Computed values

## two-atom system of uncharged P and Cs in free space, lowest electronic state found, relative to the separated-atom limit
scalar-relativistic CCSD(T) results
remark: not checked against measurements
E$_{int}$ at R = 0.45 Å: 1995.0 eV
E$_{int}$ at R = 0.5 Å: 1499.9 eV
E$_{int}$ at R = 0.6 Å: 896.7 eV
E$_{int}$ at R = 0.7 Å: 544.9 eV
E$_{int}$ at R = 0.8 Å: 347.1 eV
E$_{int}$ at R = 0.9 Å: 233.9 eV

## free-standing (110) slab of polar orthorhombic (Pca21) ZrO$_{2}$ with 8 cation layers, polar c axis, coverage of 3 HCl per 37 Å² on each face
r2SCAN+rVV10 results
remark: not checked against measurements
CN_eff (cation layer 1 from the surface, two-face average): 6.6
CN_eff (cation layer 2 from the surface, two-face average): 6.3
CN_eff (cation layer 3 from the surface, two-face average): 6.6
CN_eff (cation layer 4 from the surface, two-face average): 6.6

## Ti2N (space group P42/mnm), Co on Ti's site
PBEsol on r2SCAN geometries results
local magnetic moment on Co: 0.0 μB

## diamond cubic Si (space group Fd-3m), Au on Si's site next to interstitial C, charge 0, spin 3/2, about Cs symmetry, nucleus: Si with 4 Si at 2.34 to 2.36 Å, 3.2 Å from the atom with the most spin, mean of 2 alike
DD-PBE0 on HSE06 geometries results
remark: a state with opposed spins is lower; the ground state is unsure
Voronoi spin population of the atom: 0.036 electrons

## wurtzite AlN(0001) slab between two RuAl(110) contacts held at equal potential, 8 cation planes in the film, lattice mismatch taken up by straining the CsCl-type RuAl, sharp-interface monodomain model
spin-polarized r2SCAN+rVV10 on geometries relaxed without spin results
remark: the same calculation in HSE06 missed its lab check; the electrode is strained by up to 6.2%; an electrode reconstructed
E$_{C}$ − E$_{F}$ at the interface that the polarisation points away from: 2.66 eV
electron Schottky barrier height with polarization pointing toward the interface: 3.01 eV
hole barrier height for polarization directed away from the interface: 2.28 eV
hole Schottky barrier height with polarization pointing toward the interface: 1.93 eV

## amorphous SiO$_{2}$ surface bearing 4.1 OH groups per nm², (cyclopentadienyl)tris(dimethylamido)hafnium adsorbed on a full inhibitor layer of 1,3-dimethylimidazol-2-ylidene (bound by IMe + H* → C5H9N2*; 0.7 per nm²), supercell area of 1.45 nm²
optB88-vdW//r2SCAN+rVV10 results
remark: not checked against measurements; one patch of a glass that a learned potential made; the slab has a lower form
non-dissociative adsorption energy (negative if bound): -0.89 eV

## bare Ru(0001) versus 4H-SiC(0001), with one H on each top Si atom, initial uptake of bis(cyclopentadienyl)ruthenium with no inhibitor, p$_{precursor}$ = 10 Pa
transition-state theory on optB88-vdW//r2SCAN+rVV10 (no better than guessing on published processes) results
remark: r2SCAN+rVV10 missed its lab check on sticking probabilities; first steps on ideal surfaces, not a film's selectivity; this approach missed its lab check on selectivity; uptake on H-terminated SiC may be too high; uptake on Ru(0001) may be too high
log10 of the uptake rate on Ru(0001) over that on H-terminated SiC (150 °C): 33.0
log10 of the uptake rate on Ru(0001) over that on H-terminated SiC (250 °C): 27.3
log10 of the uptake rate on Ru(0001) over that on H-terminated SiC (350 °C): 23.4

## Cu (space group Fm$\bar{3}$m), Cd_Cu at the unstable stacking fault along the 1/6[11$\bar{2}$] slip path on (111)
RPBE on r2SCAN geometries results
remark: not checked against measurements
ΔE$_{seg}$ (site adjacent to the fault plane, nearest position, negative = segregation favored): -0.088 eV